First-principles data

bare Si(100), with buckled dimers (p(2×2)), one impact of a neutral 25 eV Cl atom, incident along the normal, aimed at a point 0.1 Å from the highest Si atom, on a line that passes 0.10 Å from Si at the top and 1.82 Å from Si 1.4 Å below the top, slab at 0 K
functional: r2SCAN molecular dynamics
remark: the slab is thin for this impact; one trajectory, not a mean
largest depth attained by Cl along the inward normal from the uppermost host atom (negative above it): 0.72 Å